Crystal & Symmetry & Case & Method & Remark & Result \\
\hline
ZrSiO4 & I41/amd & F on O's site next to P on Si's site, charge +1, spin 1/2, about Cs symmetry, nucleus: Si with 4 O at 1.63 to 1.65 Å, 2.72 Å from the atom with the most spin & PBEsol on HSE06 geometries & this charge is never the stable one; the isotropic part lacks core polarization & isotropic part of the ²⁹Si hyperfine tensor 10.6 MHz; A_dip(²⁹Si) (A∥ = A_iso + 2A_dip) -1.20 MHz \\
SiH3 adsorbed on Si-terminated tetragonal WSi2(112) precovered with 4.0 N(CH3)2 per nm² & - & 1.24 nm² cell & rev-vdW-DF2 & this method missed its lab check on clean surfaces & ΔE_f [SiH4(g)/H2(g) reference] -0.42 eV \\
LiF (100) & - & ligand transfer F* + SiI4 → I* + SiFI3, which hands I to a top Li atom (originally bonded to 5 F), 1.18 nm² cell & transition-state theory on rev-vdW-DF2//r2SCAN+rVV10 & r2SCAN+rVV10 missed its lab check on barriers; the products lie above the transition state & lg(r/s⁻¹) per free surface site at 150 °C, starting from the gas at a pressure of 1 Torr -8.5; lg(r/s⁻¹) per free surface site at 250 °C, starting from the gas at a pressure of 1 Torr -6.9; lg(r/s⁻¹) per free surface site at 350 °C, starting from the gas at a pressure of 1 Torr -5.7; log10 of the surface reaction rate constant in s⁻¹ at 150 °C, from the adsorbed state 0.1; log10 of the surface reaction rate constant in s⁻¹ at 250 °C, from the adsorbed state 2.5; log10 of the surface reaction rate constant in s⁻¹ at 350 °C, from the adsorbed state 4.1 \\
zincblende Si0.5Ge0.5 & - & Ni dopant on a Si site, an ordered alloy, charge +1, spin 1/2, about C3v symmetry, nucleus: Si with 4 Ge at 2.40 to 2.41 Å, 3.91 Å from the atom with the most spin, mean of 3 alike & r2SCAN on HSE06 geometries & sensitive to the k-mesh; rough, as it's sensitive to the k-mesh; the isotropic part lacks core polarization & isotropic part of the ²⁹Si hyperfine tensor -7.94 MHz; A_dip(²⁹Si) (A∥ = A_iso + 2A_dip) -1.86 MHz \\
AlN & - & Sc dopant on an Al site neighboring the N vacancy, charge +2, spin 1/2, about Cs symmetry & DD-PBE0 on HSE06 geometries & - & total net spin on aluminum atoms 0.51 electrons; total net spin on nitrogen atoms 0.24 electrons; total net spin on scandium atoms 0.24 electrons \\
a-Ga-Zn-O (cation ratio Ga:Zn = 1:1) & - & O atom (of a hydroxyl; neighbours Ga at 1.86 Å (which has 4 O), Zn at 1.95 Å (4 O); H at 0.973 Å; 0.97 Å from the defect) at interstitial H (charge +1; as a hydroxyl; nearest metals Ga at 2.4 Å, Zn at 2.6 Å, Zn at 2.9 Å, Ga at 3.2 Å and Zn at 3.2 Å) & r2SCAN with half a core hole & such values missed their lab check; a learned potential made the glass; includes a lasting rearrangement of the glass & O K-edge absorption onset shift relative to the same atom without the defect 2.35 eV; ΔE_centroid (O K-edge XAS, relative to the same atom without the defect) 1.35 eV \\
dissociation of adsorbed SiH2N(CH3)2 into adsorbed SiHN(CH3)2 and H on the Co/Si-terminated CoSi2(110) surface & - & - & r2SCAN+rVV10//rev-vdW-DF2 & the same calculation in rev-vdW-DF2 missed its lab check & E_TS − E_IS, with the adsorbed reactant as initial state 0.08 eV \\
3C-SiC & F-43m & B on C's site next to B on Si's site, 3C polytype, charge -1, C3v symmetry, local vibrational mode: the highest of 2, mostly of atoms other than the defect's B and B, in a phonon gap & HSE06 at r2SCAN's lattice & its lab check passed, but had no case like this & harm. freq. 734 cm^-1 \\
ordered PbZr0.5Ti0.5O3 & R3m & vanadium dopant on a Pb site, on the 3a site with 9 O neighbours at a mean 2.77 Å & DFT-r2SCAN & - & V–O nearest-neighbour bond length for charge -2 2.08 Å; off-center displacement of V (charge state -2) 1.49 Å \\
Si2N2O & Cmc21 & Cr dopant on a Si site, net spin 3 μB at charge -3 and 4 μB at charge -4 & DD-r2SCAN & one charge is never the lowest (negative U); the same atoms are lower as another defect; the spin is unsure; an unsure charge correction & mass-weighted structural difference ΔQ = (Σ m_i ΔR_i²)^½ between charge states -3 and -4 1.56 amu^½ Å; maximum atomic displacement between charge states -3 and -4 0.13 Å \\
H loss from SiHI2* to give SiI2* and H* on the Si-terminated (110) facet of Mo3Si already carrying 14.8 N adatoms per nm² & - & 1.35 nm² cell & harmonic transition-state theory on rev-vdW-DF2 & this method missed its lab check on clean surfaces' barriers; the surface itself rearranges; the layer rearranges into a lower form than its reference; the layer has a lower arrangement that the search missed; counts from the reactant's rearranged layer; the top may be too high, as its layer is in a higher form than the reactant's; may include a further rebuilding of the surface & log10(k_1/s⁻¹), forward step, T = 200 °C 7.3; log10(k_1/s⁻¹), forward step, T = 300 °C 8.2; log10(k_1/s⁻¹), forward step, T = 400 °C 8.9 \\
Co_6 on O-terminated TiN(111) (O filling the next N layer's sites, H on 1/3 of the O) & - & - & r2SCAN+rVV10 & an idealized termination; this method missed its lab check; reactions weren't searched for, so a lower one may exist & relative energy of the surface-bond-cleaving geometry versus the lowest-lying intact geometry -2.24 eV \\
amorphous InGaZnO_x (In/Ga/Zn molar ratio 2/3/1) & - & O atom (bonded to 3 In; 3.59 Å from the defect) at an O vacancy with one H 2.9 Å away (charge -1; as H on metal; the missing O was bonded to 1 In and 2 Ga; the metals nearest to the vacant site are Ga at 1.4 Å, Ga at 1.6 Å, In at 2.2 Å, Ga at 2.8 Å and Ga at 3.5 Å) & HSE06 on r2SCAN geometries & such values missed their lab check; a learned potential made the glass; metals trap two of the electrons, and in HSE06 such forms are almost never as stable as charge +1 & oxygen-17 quadrupolar coupling C_Q 3.88 MHz \\
the reaction CoCp(CO)2* → Co(cyclo[CCHCHCHCH])(CO)2* + H* on Co/Si-terminated CoSi(100) precovered with 2.6 N(CH3)2 per nm² & - & 1.56 nm² cell & harmonic transition-state theory on optB88-vdW//rev-vdW-DF2 & the same calculation in rev-vdW-DF2 missed its lab check on clean surfaces' barriers; an adsorbed state may be short-lived; may be too fast, as any rise to the separated fragments isn't counted & log10(k_1/s⁻¹), forward step, T = 200 °C 10.2; log10(k_1/s⁻¹), forward step, T = 300 °C 10.6; log10(k_1/s⁻¹), forward step, T = 400 °C 10.9 \\
hexagonal La2O3 & P-3m1 & N dopant on an O site neighboring a Si dopant on a La site, in its lowest form at each charge & DFT-r2SCAN & not checked against measurements & (2+/0) level relative to the valence band maximum 1.30 eV; pressure coefficient of ε(+2/0) − E_V 0 meV/GPa; pressure coefficient of the (+2/0) transition level relative to the conduction band, as depth below the CBM 2 meV/GPa \\
PH3/α-Al2O3(1-102) (clean surface) & - & coverage 0.82 per nm², intact & r2SCAN+rVV10 & - & shortest interfacial P-Al bond, adsorbate P to substrate Al 2.52 Å; largest P-H bond length change, adsorbed minus free molecule -0.012 Å \\
Si(111) with a full monolayer of Cl, one bound to each top Si atom & - & C atom (in C4H10AlO; bonded to 3 H and C; one of 2 alike) of reacted AlMe2(OiPr) (split into C4H10AlClO (with Cl from the slab, with no bond to the surface) and CH3 (on Si)), coverage 0.87 per nm² & HSE06 ΔSCF on r2SCAN+rVV10 geometries & its lab check passed, but had no case like this; other products may be lower & binding energy E_b of the carbon 1s level with respect to the vacuum level of the surface without adsorbates (calibrated to one measured line) 289.58 eV \\
perovskite BaTiO3:Bi,Li (1 Bi_Ba + 1 Li_Ba per 8 f.u.) & - & lowest arrangement found, stress-free, space group P4mm, pseudocubic axes a ≤ b ≤ c & PBEsol on r2SCAN+rVV10 geometries & not checked against measurements & mean Born dynamical charge of bismuth in the a direction 4.85 e; average Bi Born charge Z* parallel to b 4.85 e; site-averaged BEC of Bi along c 3.56 e; mean Born dynamical charge of titanium in the a direction 6.50 e; average Ti Born charge Z* parallel to b 6.50 e; site-averaged BEC of Ti along c 5.10 e \\
Rh & Fm-3m & randomly distributed substitutional Ge on Rh sites, 2.9 per 100 lattice sites & DFT-PBEsol & - & typical Ge–Ge nearest-neighbor distance 4.17 Å; typical interatomic distance from germanium to the closest rhodium atom 2.64 Å; typical Rh–Rh nearest-neighbor distance 2.66 Å \\
the reaction AlCpI2* → AlI2* + (Cp)* on Al/Cu-terminated η2-CuAl(001) (axes b < c < a) & - & - & harmonic transition-state theory on rev-vdW-DF2 & this method missed its lab check on barriers & log10 of the backward rate constant in site⁻¹ s⁻¹ at 300 °C and unit coverages 4.9; log10 of the probability of reaction per surface impingement from the gas at 300 °C 0.0 \\
reaction Ni(CH2CHCH2)(Cp)* → Ni(CH2CHCH)(Cp)* + H* on Si-terminated NiSi2(111) precovered with 2.6 N(CH3)2 per nm² & - & 1.15 nm² cell & harmonic transition-state theory on optB88-vdW//rev-vdW-DF2 & the same calculation in rev-vdW-DF2 missed its lab check on clean surfaces' barriers; may be too fast, as any rise to the separated fragments isn't counted & log10(k_1/s⁻¹), forward step, T = 200 °C -0.1; log10(k_1/s⁻¹), forward step, T = 300 °C 2.3; log10(k_1/s⁻¹), forward step, T = 400 °C 4.0; log10 γ (reaction probability per gas-phase collision with the surface, no blocking by the layer, 300 °C) -3.7 \\
rhombohedral Bi2Te3 & R-3m & N dopant on a Te site, on the 6c site with 3 Bi + 2 Te neighbours at a mean 3.36 Å & r2SCAN+rVV10 with HSE06 band edges + a hydrogenic model with r2SCAN's band mass & spin-orbit coupling matters here, and is left out; this method missed its lab check & acceptor ionization energy (0/-) 0.00 eV; (0/-) level's depth below the conduction band minimum 0.84 eV \\
Ti5Si3 & P63/mcm & Mn5Si3-type structure, in shear on (01-10) along [2-1-10], other stresses relaxed & RPBE & not checked against measurements & engineering shear strain γ_m corresponding to the stress maximum 28 % \\
InAlP2:Be (P-4m2, 12.5% of Al sites, [Be] = 1.4×10²¹ cm⁻³) & - & ordered alloy, periodic array of neutral dopants, at the undoped r2SCAN lattice, no spin-orbit coupling & TASK on r2SCAN geometries & not checked against measurements & separation above the conduction band edge of the valley at 0.21 of the way from Γ to Z, undoped host 0.108 eV; doped-minus-undoped energy of the conduction valley at 0.21 of the way from Γ to Z relative to the conduction band edge -0.028 eV; undoped-host energy of the conduction-band valley at R measured from the conduction band minimum 0.102 eV; variation with doping of E_c,R − E_CBM -0.075 eV \\
gaseous GaCl2(OPh) & - & name: dichloro(phenoxo)gallium & binary-encounter-Bethe (BEB) theory on Hartree-Fock orbitals with an ωB97M-V threshold & this method missed its lab check & σ_max (total electron-impact ionization) 21.5 Å² \\
CH3OH(a) → CH3(a) + OH(a) on iodine-precovered molybdenum (321) at 6.3 I nm⁻² & - & 1.11 nm² cell & r2SCAN+rVV10//rev-vdW-DF2 & not checked against measurements & ΔE_rxn (species adsorbed separately) -1.53 eV \\
TiSi & Pnma & Y dopant on a Si site & DFT-r2SCAN & - & Bader charge on Y 0.91 e; local magnetic moment on Y 0 μ_B; V_rel 15.0 Å³; shortest Y-Ti interatomic distance 2.52 Å; shortest Y-Si interatomic distance 2.77 Å \\
α-quartz SiO2(10-10) with 7.6 vicinal silanols per nm², after adsorbing 3.1 HCl per nm² & - & reaction HCl(g) → HCl(surface, split or whole), 1.31 nm² cell & HSE06//r2SCAN+rVV10 & not checked against measurements & mean ΔE_rxn from zero up to this coverage -0.20 eV; average ΔE of reaction over the coverage range from 1.5 per nm² to the present coverage -0.20 eV \\
vacuum-separated HfO2 (110) slab containing 6 cation planes and constructed from the tetragonal structure (space group P42/nmc) & - & indexed on a 3.6 × 3.6 × 5.2 Å cell, with 2 NH3 taken up on each face per 26 Å² cell & HSE06 on r2SCAN+rVV10 geometries & this method missed its lab check; it may have no barrier to the lower form; sensitive to the arrangement of H; only metastable; the k-mesh can miss a band edge & ionization energy (IE) from the bulk VBM to the mean vacuum level of the two faces 6.20 eV \\
a Si vacancy with added 2 H near the interface of SiO2 on Si0.75Ge0.25(001) strained to Si & - & 0.9 Å into the Si0.75Ge0.25 from interface 1 & DFT-HSE06 & one site in one model; this method missed its lab check & isotropic part of the 29Si hyperfine tensor at the atom with the largest spin, charge state +1 -273.4 MHz \\
monolayer of PtSe2 atop a polar In2Te3 monolayer isostructural with α-In2Se3 & - & 2×2 on √3×√3 cells, rotated by 30°, the polar layer strained to fit, the polar layer's dipole away from PtSe2, which lies on its sixfold side & rev-vdW-DF2 & not checked against measurements & V(top vacuum) − V(bottom vacuum) -0.958 V \\
GaAs & - & Ti interstitial, charge +1, 3 unpaired electrons, no free-carrier scattering, 1e20 defects/cm³ & r2SCAN + T-matrix and Boltzmann transport & this method missed its lab check on dopants that give free carriers; the defect's scattering is probably a little low; leaves out scattering by the defect's spin or reorientation & ⟨τ_ph-def⁻¹⟩ at 0.5 THz 0.021 ns⁻¹; ⟨τ_ph-def⁻¹⟩ at 1 THz 0.42 ns⁻¹; ⟨τ_ph-def⁻¹⟩ at 1.5 THz 3.7 ns⁻¹; ⟨τ_ph-def⁻¹⟩ at 2 THz 42 ns⁻¹; ⟨τ_ph-def⁻¹⟩ at 3 THz 80 ns⁻¹; ⟨τ_ph-def⁻¹⟩ at 4 THz 100 ns⁻¹ \\